Compound  Space group  System  Theory  Remark  Result
fluorinated m-HfO2(-111) with 18.3 F/nm²  -  top Hf atom (originally bonded to 6 F; already out on the surface, 6.3 Å from its lattice site) carrying 2 PEt3, rebuilt surface structure, A_cell = 1.31 nm²  r2SCAN+rVV10  crowded by its periodic images; the surface has many rebuilt forms, and lower ones may exist; the surface is metastable, as it has a lower form  Hf Bader charge 2.69 e; total Bader charge on the ligands 0.47 e; outward atomic displacement of Hf -0.06 angstrom; shortest Hf–surface bond length 2.13 angstrom; no. of Hf-surface bonds left 3
amorphous HfOF2  -  top Hf atom (originally bonded to 6 F) carrying 4 Br (the surface has 4 F fewer), 1.39 nm² cell  r2SCAN+rVV10  a state may be metastable; one site of one small amorphous model  Hf Bader charge 2.53 e; total Bader charge on the ligands -2.34 e; outward atomic displacement of Hf 0.28 angstrom; shortest Hf–surface bond length 2.02 angstrom; no. of Hf-surface bonds left 3
Ga3AlP4  No. 215  Hf_Al, atomically ordered alloy  r²SCAN  -  Bader charge of the Hf atom in charge state +1 1.94 e; Bader charge of the Hf atom in charge state 0 1.77 e; Bader charge of the Hf atom in charge state -1 1.64 e